{"compound": "α-cristobalite SiO2(101) surface with 4.9 single silanol groups per nm²", "system": "surface O atom (bonded to Si, and to Si of the adsorbate; 0.3 Å below the adsorbate-free surface's top heavy atom) beside the adsorbed product of the step O-SiMe3* + SiH2Cl2 → O-SiH2Cl* + SiMe3Cl (earlier: SiMe3(NMe2) binds at O-H and loses NMe2 as HNMe2), coverage = 0.61/nm2", "method": "PBEsol ΔSCF on r2SCAN+rVV10 geometries", "remark": "its lab check passed, but had no case like this; the product may have lower forms", "BE(O 1s) relative to E_vac of the surface prior to adsorption (single-line experimental calibration) [eV]": 538.19, "ΔBE(O 1s) vs. the substrate peak [eV]": 0.25}
{"compound": "bare alpha-Al2O3 (0001)", "system": "surface O atom (bonded to 5 Al; 2.2 Å below the adsorbate-free surface's top heavy atom) beside reacted Ta(NMe2)5 (split into C8H24N4Ta (on Al and O) and C2H6N (on Al)), coverage = 0.73/nm2", "method": "r2SCAN ΔSCF on r2SCAN+rVV10 geometries", "remark": "its lab check passed, but had no case like this; other products may be lower", "BE(O 1s) relative to E_vac of the surface prior to adsorption (single-line experimental calibration) [eV]": 535.54, "ΔBE(O 1s) vs. the substrate peak [eV]": 0.20, "initial-state contribution to the O 1s core-level shift relative to the substrate peak [eV]": 0.31, "relaxation contribution to the O 1s chemical shift with respect to the substrate peak [eV]": -0.11}
{"compound": "surface-hydroxylated m-HfO2(-111) (2.3 OH_t and 2.3 OH_br per nm²)", "system": "surface O atom (bonded to Hf, and to Hf of the adsorbate; level with the adsorbate-free surface's top heavy atom) beside the adsorbed product of the step O-H* + O-HfI3* → (O)2HfI2* + HI (earlier: HfI4 binds at O-H and loses I as HI), coverage = 0.76/nm2", "method": "HSE06 ΔSCF on r2SCAN+rVV10 geometries", "remark": "its lab check passed, but had no case like this; the product may have lower forms", "BE(O 1s) relative to E_vac of the surface prior to adsorption (single-line experimental calibration) [eV]": 534.55, "ΔBE(O 1s) vs. the substrate peak [eV]": -0.64}
{"compound": "clean monoclinic ZrO2(-111) surface", "system": "surface O atom (bonded to 3 Zr, and to Hf of the adsorbate; 0.4 Å below the adsorbate-free surface's top heavy atom) beside intact adsorbed HfCl4, coverage = 0.75/nm2", "method": "HSE06 ΔSCF on r2SCAN+rVV10 geometries", "remark": "its lab check passed, but had no case like this; partly dissociated, with a bond stretched by over 18%", "BE(O 1s) relative to E_vac of the surface prior to adsorption (single-line experimental calibration) [eV]": 535.43, "ΔBE(O 1s) vs. the substrate peak [eV]": 0.25}